DFT results

When polar orthorhombic (Pca21) ZrO2 with Sc on 18.8% of the cation sites and compensating vacancies on 4.69% of the O sites (stress-free, one quasi-random Zr26Sc6O61 cell) is calculated with r²SCAN+rVV10 (remark: a more distorted form of the stress-free polar phase is lower), the density ρ is 5.584 g/cc and the effective phonon frequency of the polar modes is 274 cm⁻¹. When the gas-phase reaction MoOCl4 + SiH3OH → Mo(OSiH3)(OH)Cl4 (second reactant: a molecular model of a lone silanol, in its smallest model; surface modeled: silica) is calculated with ωB97M-V//ωB97X-D3(BJ) (remark: not checked against measurements), the ΔH_r(T = 298 K) is 37.0 kJ mol⁻¹, the reaction Gibbs free energy (T = 100 °C, p = 1 bar) is 98.2 kJ mol⁻¹, the reaction Gibbs free energy (T = 200 °C, p = 1 bar) is 115.1 kJ mol⁻¹, the reaction Gibbs free energy (T = 300 °C, p = 1 bar) is 131.8 kJ mol⁻¹ and the reaction Gibbs free energy (T = 400 °C, p = 1 bar) is 148.4 kJ mol⁻¹. We ran DFT (PBEsol) on D019 WIr3 (P63/mmc) (r2SCAN structure) and found that its (ρ₀λ)_a, constant mean free path is 11.4 ×10⁻¹⁶ Ω m², its ρ₀λ product along c (constant mean free path approximation) is 8.68 ×10⁻¹⁶ Ω m² and its ratio λ/⟨σ⟩ of mean free path to direction-averaged conductivity (constant λ) is 10.3 ×10⁻¹⁶ Ω m². When SiMe3(NMe2) adsorbed on TiN(111), with a full layer of O in the places of the next N (associative (non-dissociative) adsorption at 1.08 nm⁻²) is calculated with r²SCAN+rVV10 (remark: an idealized termination; a bond of the surface opens), the surface preparation energy (distortion to the adsorption geometry) is 1.43 eV, the adsorbate deformation energy is 0.27 eV, the interaction energy between the deformed adsorbate and the deformed surface is -2.99 eV and the E_ads,nl (nonlocal dispersion part of the adsorption energy) is -0.46 eV.